Calculated properties

Compound, Symmetry, Functional, Spin magnetisation [T]
Y₄Mg₃Fe, "P4/mmm, #123", r2SCAN+SOC, 0.07
η-carbide W₃Co₃C, -, r2SCAN+SOC, 0.69
Fe₂IrAl, "F4̄3m, #216", r2SCAN+SOC, 1.27
VCrFe₆, "Pm3̄, #200", r2SCAN+SOC, 1.32
MgCr₂S₄ (magnesium thiochromite), "Fd3̄m, #227", r2SCAN+SOC, 0.53
CaCo₅Ge₃, "Cmcm, #63", r2SCAN+SOC, 0.51
NbNi₄Rh, "F4̄3m, #216", r2SCAN+SOC, 0.31
V₂FeCo₉, "P4/mmm, #123", r2SCAN+SOC, 1.10